First-principles data

P6$_3$/mcm Zr$_5$Ge$_3$(10$\bar{1}$0) on top of Fd$\bar{3}$m MgAl$_2$O$_4$(110) was studied in r2SCAN+rVV10 with HSE06 band edges (remark: this method failed a lab check: a barrier's change between two metals on one substrate), where its electron barrier equals 2.88 eV and its hole barrier equals 4.39 eV.
MoSr on amorphous Al2O3 was studied in r2SCAN with HSE06 band edges (remark: a learned potential made the glass; doubtful), where its hole barrier equals 5.063 eV.
a Fdd2 Ba$_3$P$_4$(110)/R$\bar{3}$m CuFeO$_2$(01$\bar{1}$2) junction was studied in r2SCAN+rVV10 with HSE06 band edges, where its valence offset (film less substrate) equals 0.72 eV and its conduction offset (film less substrate) equals 0.07 eV.
B substituting for Ge at the NiGe(101)/Ge(111) interface (1.79×10¹⁴ per cm²) was studied in r²SCAN (remark: the Fermi level reaches a band edge; an idealized interface; this method failed its lab check), where its shift of the electron barrier (doped less clean) equals 0.15 eV.
Pd(111)/Y$_2$Si$_2$O$_7$(111) (thortveitite type) was studied in r2SCAN+rVV10 with HSE06 band edges, where its electron barrier equals 3.14 eV.
a Pbca HfO$_2$(010)/Fm$\bar{3}$m Na$_2$O(110) junction was studied in r2SCAN+rVV10 with HSE06 band edges, where its valence offset (film less substrate) equals -0.20 eV and its conduction offset (film less substrate) equals 2.22 eV.
Within r2SCAN+rVV10 with HSE06 band edges, a P$\bar{3}$m1 BaMg$_2$As$_2$(0001)/C2/m As$_2$Te$_3$(201) junction is found to have a valence offset (film less substrate) of 0.36 eV and a conduction offset (film less substrate) of 1.27 eV.
Within r2SCAN with HSE06 band edges, a Tl$_3$Rh electrode on a-SiO$_2$ (remark: a learned potential made the glass; doubtful) is found to have a hole barrier of 5.308 eV.
crystalline HfAlC2 on amorphous ZrO2 with 7 O/nm² between them was studied in r²SCAN (remark: a learned potential made the glass; this method failed its lab check), where its effective work function equals 4.337 eV.
Within r2SCAN+rVV10 with HSE06 band edges, a P6$_3$/mmc WSe$_2$(0001)/Pbcn MgTe$_2$O$_5$(110) junction is found to have a valence offset (film less substrate) of 1.23 eV and a conduction offset (film less substrate) of -0.63 eV.
Within r²SCAN, Sc3RuC4 on 3C-SiC(001) is found to have an interface energy of 1.52 J/m².
Within r2SCAN with HSE06's opening, a-SiO$_2$/largely crystalline HfO$_2$ with a layer of (Lu,Pm)O$_x$, Lu:Pm = 50:50 (remark: a learned potential made the glass; 4f levels left out) is found to have a calculated slab gap of 4.921 eV.